Computed values

In4GaP5 (space group I-4), neutral In vacancy (VIn), 30-atom cell, chemical potentials of the pure elements by hybrid DFT (HSE06) (remark: doubtful: it includes the strain energy of another functional's geometry) -> formation energy 4.92 eV
BaAuAl6 (space group P4/mmm), neutral Ba-on-Al antisite (BaAl) (5-fold site), 32-atom cell, chemical potentials of the pure elements by r²SCAN+SOC -> formation energy 1.74 eV